Calculations on a surface Cu atom (bonded to H and 8 Cu, and to Si of the adsorbate; 0.1 Å above the adsorbate-free surface's top heavy atom) beside reacted SiH2I2 (split into SiH2 (on Cu) and 2 × I (on Cu)) on clean Cu(100) surface (coverage 0.99 per nm²) with RPBE ΔSCF on r²SCAN+rVV10 geometries (remark: its lab check passed, but had no case like this; other products may be lower) yield a Cu 2p3/2 binding energy (referenced to the Fermi level, calibrated to one measured line) of 933.08 eV and a Cu 2p3/2 chemical shift referenced to the substrate's own Cu 2p3/2 line of 0.27 eV.